DFT results

* amorphous SiO2 with 4.1 OH per nm², reaction O-H* + RuCp2 → O-Ru(C5H5)* + CpH (RuCp2 = bis(cyclopentadienyl)ruthenium) at a full inhibitor layer of (dimethylamino)trimethylsilane (bound by SiMe3(NMe2) + H* → SiC3H9* + C2H7N; 2.8 per nm²), 1.45 nm² cell, gas at 10 Pa: transition-state theory on ωB97M-V//r2SCAN+rVV10 (remark: not checked against measurements; one patch of a glass that a learned potential made; the slab has a lower form; with estimated vibrations) log10 of the net rate per site in s⁻¹, ignoring competing reactions (150 °C) -41.7, log10 of the net rate per site in s⁻¹, ignoring competing reactions (250 °C) -33.8, log10 of the net rate per site in s⁻¹, ignoring competing reactions (350 °C) -28.5
* amorphous Si3N4 surface with 4.3 NH2 nm⁻² and 4.3 NH nm⁻², reaction N-H* + SiH3(NSi2H6) → N-SiH2(NSi2H6)* + H2, 1.16 nm² cell, gas at 10 Pa: transition-state theory on r2SCAN+rVV10 (remark: this method missed its lab check on sticking probabilities; a lower path may exist; an unconfirmed saddle; its edge-sharing tetrahedra may be unusually reactive; one patch of a glass that a learned potential made; the slab has a lower form; with estimated vibrations) log10 of the net rate per site in s⁻¹, ignoring competing reactions (150 °C) -4.6, log10 of the net rate per site in s⁻¹, ignoring competing reactions (250 °C) -4.0, log10 of the net rate per site in s⁻¹, ignoring competing reactions (350 °C) -3.5, log10 of the net rate per site in s⁻¹, ignoring competing reactions (450 °C) -3.2
* clean Ru(0001), reaction [C2H3O2]* + MoCl5 → Cl* + [C2H3O2]MoCl4* at a full inhibitor layer of acetic acid (bound by AcOH → C2H3O2* + ½ H2; 7.6 per nm²), less one molecule per cell,, 1.57 nm² cell, gas at 10 Pa: transition-state theory on r2SCAN+rVV10 (remark: not checked against measurements; from a constrained structure, not a true saddle; the adsorbed precursor is ionized, so this holds only at about one per cell; the product can fall back, so it assumes a further step that takes 1 s; the top may be a constrained point on the way into the layer; with estimated vibrations) log10 of the net rate per site in s⁻¹, ignoring competing reactions (250 °C) 4.1, log10 of the net rate per site in s⁻¹, ignoring competing reactions (400 °C) 3.5, log10 of the net rate per site in s⁻¹, ignoring competing reactions (550 °C) 0.7
* clean W(110), reaction Hf(NMe2)4 → C8H23HfN4* + H* (by C-H scission; Hf(NMe2)4 = tetrakis(dimethylamido)hafnium) at a full inhibitor layer of butylphosphonic acid (bound by BuPO3H2 → PC4H10O3* + ½ H2; 5.4 per nm²), 1.48 nm² cell, gas at 10 Pa: transition-state theory on rev-vdW-DF2//r2SCAN+rVV10 (remark: not checked against measurements; a structure isn't fully relaxed; from a constrained structure, not a true saddle; the final products' energy is unknown; with estimated vibrations) log10 of the net rate per site in s⁻¹, ignoring competing reactions (150 °C) -104.2, log10 of the net rate per site in s⁻¹, ignoring competing reactions (250 °C) -85.6, log10 of the net rate per site in s⁻¹, ignoring competing reactions (350 °C) -72.9
* amorphous Al2O3 with 7.2 OH/nm², reaction [C4H10O3P]* + Ru(tmm)(CO)3 → [C4H10O3P]Ru(tmm)(CO)2* + CO (Ru(tmm)(CO)3 = tricarbonyl(trimethylenemethane)ruthenium) at a full inhibitor layer of butylphosphonic acid (bound by BuPO3H2 + OH* → PC4H10O3* + H2O; 5.4 per nm²), 1.11 nm² cell, gas at 10 Pa: transition-state theory on rev-vdW-DF2//r2SCAN+rVV10 (remark: not checked against measurements; from a constrained structure, not a true saddle; one patch of a glass that a learned potential made; the final products' energy is unknown; the reference layer relaxed to a lower form; the slab has a lower form; with estimated vibrations) log10 of the net rate per site in s⁻¹, ignoring competing reactions (150 °C) -43.4, log10 of the net rate per site in s⁻¹, ignoring competing reactions (250 °C) -35.4, log10 of the net rate per site in s⁻¹, ignoring competing reactions (350 °C) -30.0
* amorphous HfO2 with 6.7 OH per nm², reaction O-H* + HfCp2Cl2 → O-Hf(C5H5)2Cl* + HCl (HfCp2Cl2 = dichlorobis(cyclopentadienyl)hafnium) at a full inhibitor layer of aniline (bound by aniline + OH* → C6H6N* + H2O; 4.2 per nm²), 1.19 nm² cell, gas at 10 Pa: transition-state theory on rev-vdW-DF2//r2SCAN+rVV10 (remark: not checked against measurements; from a constrained structure, not a true saddle; one patch of a glass that a learned potential made; the final products' energy is unknown; with estimated vibrations) log10 of the net rate per site in s⁻¹, ignoring competing reactions (150 °C) -49.2, log10 of the net rate per site in s⁻¹, ignoring competing reactions (250 °C) -39.9, log10 of the net rate per site in s⁻¹, ignoring competing reactions (350 °C) -33.5